DFT results

Zr₂Co₂In (P4/mbm, tetragonal), (210)-oriented surface
functional: r²SCAN
surface energy per unit area: 1.95 J m-2

Fe2AsP (P21/m), (10-1) surface
functional: GGA-PBEsol
surface energy per unit area: 1.80 J m-2

chalcopyrite ZnGeSb₂ (I-42d, tetragonal), (211)-oriented surface
functional: r²SCAN+rVV10
surface energy per unit area: 0.73 J m-2

Zr2TaW2C3 (I4/mmm), (001) surface
functional: r²SCAN
surface energy per unit area: 2.10 J m-2

WFe₂CoP₂ (Pmn2₁, orthorhombic), (112)-oriented surface
functional: r²SCAN
surface energy per unit area: 1.79 J m-2

MnBe2 (Fd-3m), (311) surface
functional: r²SCAN
surface energy per unit area: 2.67 J m-2

LiBiSe₂ (R-3m, rhombohedral), (0001)-oriented surface
functional: r²SCAN+rVV10
remark: may be polar
surface energy per unit area: 0.84 J m-2

Ti₄Mn₂InAl (P-4m2, tetragonal), (100)-oriented surface
functional: r²SCAN
surface energy per unit area: 1.81 J m-2

CoSi (P21/c), (12-1) surface, no spin
functional: r²SCAN
surface energy per unit area: 2.18 J m-2

Sr₃ThFe₄Sn₁₂ (Pm-3n, cubic), (110)-oriented surface
functional: r²SCAN
surface energy per unit area: 0.64 J m-2

germanium monotelluride (GeTe) (R3m, rhombohedral), (10-14)-oriented surface
functional: r²SCAN+rVV10
surface energy per unit area: 0.36 J m-2

Tl₂Nb₂O₇ (Fd-3m, cubic), (210)-oriented surface
functional: r²SCAN
remark: perhaps lowered by a distortion
surface energy per unit area: 0.69 J m-2

Th3Sb3As (R3c), (02-21) surface
functional: r²SCAN+rVV10
remark: may be polar
surface energy per unit area: 1.14 J m-2

B₅O₃N₃ (Ama2, orthorhombic), (011)-oriented surface
functional: r²SCAN
remark: may be polar
surface energy per unit area: 1.52 J m-2

CdSe (I432), (411) surface
functional: r²SCAN+rVV10
surface energy per unit area: 0.21 J m-2

Ba2Sr3Si7 (P-62m), (0001) surface
functional: r²SCAN
surface energy per unit area: 0.62 J m-2

Au2Ga3Al (C2221), (111) surface
functional: r²SCAN
surface energy per unit area: 0.89 J m-2

Mn2Ni2GaAs (P21/m), (111) surface
functional: r²SCAN
surface energy per unit area: 1.27 J m-2

MnFe₃Al (P2₁/c, monoclinic), (021)-oriented surface
functional: r²SCAN
surface energy per unit area: 2.09 J m-2

Zn2ScAlSe5 (R3m), (0001) surface
functional: r²SCAN+rVV10
remark: may be polar
surface energy per unit area: 0.41 J m-2

ZrRh₄Ir (P4/mmm, tetragonal), (111)-oriented surface
functional: r²SCAN
surface energy per unit area: 2.53 J m-2

Zr₆Ta₂NbC₂N₇ (R3m, rhombohedral), (10-17)-oriented surface
functional: r²SCAN
surface energy per unit area: 2.08 J m-2

NbMn₂ (I4/mmm, tetragonal), (100)-oriented surface
functional: r²SCAN+rVV10
surface energy per unit area: 2.37 J m-2

Cs₄SrCdTe₄ (I222, orthorhombic), (211)-oriented surface
functional: r²SCAN+rVV10
surface energy per unit area: 0.29 J m-2

CrCoSi (Pnma, orthorhombic), (201)-oriented surface
functional: r²SCAN
surface energy per unit area: 2.50 J m-2

La₂Ni₁₇ (R-3m, rhombohedral), (11-23)-oriented surface
functional: r²SCAN
surface energy per unit area: 1.92 J m-2

MnAl₃ (I4/mmm, tetragonal), (112)-oriented surface
functional: r²SCAN
surface energy per unit area: 0.91 J m-2

Co₃MoN₄ (P-43m, cubic), (331)-oriented surface
functional: r²SCAN
surface energy per unit area: 1.56 J m-2

PdS2O7 (Cmcm), (010) surface
functional: r²SCAN+rVV10
surface energy per unit area: 0.19 J m-2

K₄Na₂Hg₃PbSn₂ (Cmcm, orthorhombic), (001)-oriented surface
functional: r²SCAN+rVV10
surface energy per unit area: 0.18 J m-2

wadsleyite (Mg2SiO4) (Imma), (120) surface
functional: r²SCAN
surface energy per unit area: 1.66 J m-2

HgInBiTe (Cmmm, orthorhombic), (331)-oriented surface
functional: r²SCAN+rVV10
surface energy per unit area: 0.23 J m-2